DFT results

Q: What does r2SCAN+U give for CoCrO4 [Cmcm] (remark: without scattering by spins)?
A: The lattice thermal conductivity along a at 300 K by the Boltzmann equation in r2SCAN+U is 10.69 W/(m K), the lattice thermal conductivity along b at 300 K by the Boltzmann equation in r2SCAN+U is 7.52 W/(m K), the lattice thermal conductivity along c at 300 K by the Boltzmann equation in r2SCAN+U is 7.40 W/(m K), the lattice thermal conductivity in its best direction at 300 K by the Boltzmann equation in r2SCAN+U is 10.69 W/(m K) and the mean lattice thermal conductivity with one isotope of each element at 300 K by the Boltzmann equation in r2SCAN+U is 8.56 W/(m K).

Q: What does Boltzmann equation in r2SCAN+U, with Ti's mass set to 17 give for Ti2V4O9 [P-3c1] (temperature: 300, grain: 50, mass of: Ti, mass: 17.0) (remark: without scattering by spins)?
A: The mean lattice thermal conductivity at 300 K by the Boltzmann equation in r2SCAN+U, with one element's mass changed is 16.26 W/(m K), the lattice thermal conductivity in its best direction at 300 K by the Boltzmann equation in r2SCAN+U, with one element's mass changed is 16.42 W/(m K), the lattice thermal conductivity in its worst direction at 300 K by the Boltzmann equation in r2SCAN+U, with one element's mass changed is 15.94 W/(m K), the ratio of the best direction's lattice thermal conductivity to the worst's at 300 K by the Boltzmann equation in r2SCAN+U, with one element's mass changed is 1.03, the mean lattice thermal conductivity with one isotope of each element at 300 K by the Boltzmann equation in r2SCAN+U, with one element's mass changed is 16.40 W/(m K) and the lattice thermal conductivity along a at 300 K by the Boltzmann equation in r2SCAN+U, with one element's mass changed is 16.42 W/(m K).

Task: estimate the r2SCAN result for the (100) surface of Sr2GaNbO6 [I4/m].
Answer: surface energy 1.30 J/m2

Q: What does r2SCAN give for Mn4FeGa [C2/m, No. 12]?
A: The largest atomic moment is 3.42 μB, the magnetisation is 0.00 T, the size of the spin polarisation at Fermi level is 0.00 % and the lead of parallel spins over the best other order is -171 meV per magnetic atom.